Calculated properties

Within r2SCAN+rVV10, ZrB12(100)/tetragonal ZrO2(100), lattice match 3 (remark: this method failed a lab check: work of separation) is found to have a work of separation of 1.99 J/m².

Within r2SCAN+rVV10, Ta3Al2C(110)/BeS(110) (remark: this method failed a lab check: work of separation) is found to have a work of separation of 1.21 J/m².

SiTe2(01-11)/NaBr(100) was studied in r2SCAN+rVV10 (remark: this method failed a lab check: work of separation), where its work of separation equals 0.105 J/m².

Within r2SCAN+rVV10, YF3(101)/KLuS2(0001) is found to have a work of separation of 0.317 J/m², a shortest distance across of 2.62 Å and an interface dipole of 1.30 eV.